1. MgCdZnO$_3$ in #4, ε$_{biax}$ = +3% in the (001) plane: DFT-r2SCAN conduction-band effective mass 0.25 mₑ